r2SCAN+rVV10 on rescaled r2SCAN geometries predicts that C bound to the Si vacancy in TiSi2 (space group #63) (energetically preferred site on the Si sublattice) (remark: not checked against measurements) has a log10 of the vacancy-to-host-atom ratio at which half of the carbon is trapped at 100 °C of -18.3, a log10 of the vacancy-to-host-atom ratio at which half of the carbon is trapped at 400 °C of -10.6 and a log10 of the vacancy-to-host-atom ratio at which half of the carbon is trapped at 800 °C of -7.0.
RPBE on rescaled r2SCAN geometries predicts that C bound to the Si vacancy in TaSi2 (space group #180) (remark: not checked against measurements) has a log10 of the vacancy-to-host-atom ratio at which half of the carbon is trapped at 100 °C of -26.7, a log10 of the vacancy-to-host-atom ratio at which half of the carbon is trapped at 400 °C of -15.5 and a log10 of the vacancy-to-host-atom ratio at which half of the carbon is trapped at 800 °C of -10.3.